Computed values

La2CdSnO6 (P21/c), shear strain of +2.4% between the [100] and [010] directions by GGA-PBEsol => m_e* 0.62 m_e
Pb3ZrSn2O9 (Cmmm) by GGA-PBEsol => m_e* 0.31 m_e
GeSi2N4 (Pm), under uniaxial strain of -1% in the [001] direction by AM05 => m_e* 0.40 m_e
cadmium gallate (R3m), shear strain of +3% between the [1-100] and [0001] directions by GGA-PBE => m_e* 0.21 m_e